Calculated properties

Compound, Symmetry, Functional, E_form [eV atom⁻¹]
Ti3NbSb2P2, No. 156, HSE06, -0.95